gaseous CoOF2, name: difluorooxocobalt by binary-encounter-Bethe (BEB) theory on Hartree-Fock orbitals with an ωB97M-V threshold (remark: not checked against measurements; its ionization threshold is unsure; Hartree-Fock's electronic state may differ from DFT's) -> peak electron-impact total ionization cross section (TICS) 5.59 Å², electron energy E_max at peak ionization cross section 127 eV